Simulation summary

trigonal Ta2WSnSe8 [P3m1] by r2SCAN+rVV10 → V/N 22.7 Å^3/atom